{"compound": "Mg3CoPd12", "space_group": "P4/mmm", "method": "r²SCAN", "formation energy [eV per atom]": -0.34}